Calculated properties

Crystal, Case, Functional, Remark, Result
nitrogen interstitial solute in the (112)[1-10] symmetric tilt grain boundary of MoSi2 with the C11b structure, one solute atom per 0.82 nm², r²SCAN, not checked against measurements, segregation energy from an interstitial site in bulk MoSi2 (negative if bound) (most stable site) -1.57 eV
interstitial O at the coincidence interface of tetragonal MoSi2(110) with Ru(0001), "one solute atom per 1.24 nm², matched at 7:19 surface cells, rotated by 4.2°, Ru strained by 1.6% and 1.3%", RPBE, "not checked against measurements; an idealized interface, with no sites tried inside the Ru", segregation energy from an interstitial site in bulk MoSi2 (negative if bound) (most stable site) -1.30 eV
O incorporated interstitially at the interface of a commensurate heterostructure of tetragonal MoSi2(110) and Ta-terminated WC-type TaN(0001), "one solute atom per 0.71 nm², matched at 4:9 surface cells, rotated by 0.1°, TaN strained by 2.8% and 2.5%", GGA-PBEsol, "not checked against measurements; an idealized interface, with no sites tried inside the TaN", segregation energy from an interstitial site in bulk MoSi2 (negative if bound) (most stable site) -4.06 eV
interstitial O at the coincidence interface of tetragonal MoSi2(110) with β-Si3N4(0001), "most stable interstitial site, one solute atom per 0.53 nm², matched at 3:1 surface cells, rotated by 29.9°, Si3N4 strained by 3.1% and 2.8%", r²SCAN, "not checked against measurements; an idealized interface, with no sites tried inside the Si3N4", segregation energy from an interstitial site in bulk MoSi2 (negative if bound) -4.13 eV
interstitial H at the coincidence interface of tetragonal MoSi2(110) with TiN(001), "one solute atom per 1.06 nm², matched at 6:12 surface cells, rotated by 1.7°, TiN strained by 2.7% and -3.8%", RPBE, "not checked against measurements; an idealized interface, with no sites tried inside the TiN", segregation energy from an interstitial site in bulk MoSi2 (negative if bound) (most stable site) -1.02 eV
interstitial B at the metastable form of the coincidence interface of tetragonal MoSi2(110) with O-terminated α-quartz SiO2(0001), "one solute atom per 1.59 nm², matched at 9:7 surface cells, rotated by 19°, SiO2 strained by 4.4% and 4%", r²SCAN, "not checked against measurements; an idealized interface, with no sites tried inside the SiO2; the partner has distorted; the clean interface may be only metastable; the host has moments that may be an artifact", segregation energy from an interstitial site in bulk MoSi2 (negative if bound) (most stable site) -2.46 eV
interstitial O at the coincidence interface of tetragonal MoSi2(110) with N-terminated wurtzite AlN(000-1), "most stable interstitial site, one solute atom per 0.71 nm², matched at 4:9 surface cells, rotated by 0.1°, AlN strained by -2.8% and -3.1%", r²SCAN, "not checked against measurements; an idealized interface, with no sites tried inside the AlN", segregation energy from an interstitial site in bulk MoSi2 (negative if bound) -4.64 eV
interstitial F at the coincidence interface of tetragonal MoSi2(110) with Ti(0001), "most stable interstitial site, one solute atom per 0.71 nm², matched at 4:9 surface cells, rotated by 0.1°, Ti strained by 2.8% and 2.5%", r²SCAN, "not checked against measurements; an idealized interface, with no sites tried inside the Ti", segregation energy from an interstitial site in bulk MoSi2 (negative if bound) -6.02 eV